First-principles data

bare Rh(111), Cr atom (in C4CrO4; bonded to 4 C, and to 3 Rh of the surface) of reacted Cr(CO)6 (split into C4CrO4 (on Rh) and 2 × CO (on Rh)), coverage 1.01 per nm² by PBEsol ΔSCF on r2SCAN+rVV10 geometries (remark: not checked against measurements; other products may be lower; less sure for a transition metal in a compound) -> work-function-corrected Cr 2p3/2 binding energy shift vs. Cr with 6 bonded C neighbours in Cr(CO)6 vapour (Φ of the adsorbate-free surface added) -2.52 eV